Simulation summary

Calculations on tetragonal Na4UO5 (space group I4/m, tetragonal) with DFT-PBEsol yield a direction-averaged hole mass mh (harmonic mean) of 3.047 m_e.